{"formula": "D019 Co3Pt", "sg": "P63/mmc", "case": "(0001)-oriented surface", "xc": "r²SCAN", "remark": "on (0001), C next to Co and Pt, O to Co, at a higher saddle than the lowest, with the bond at 1.68 Å", "ETS for CO2 dissociation in r2SCAN [eV]": 0.30}
{"formula": "FeNi7", "sg": "Fm-3m", "case": "(1 1 1)-oriented surface", "xc": "r²SCAN", "remark": "on the FeNi3 side of (111), C next to Ni, O to Fe and Ni, at a higher saddle than the lowest, with the bond at 1.70 Å", "ETS for CO2 dissociation in r2SCAN [eV]": 0.21}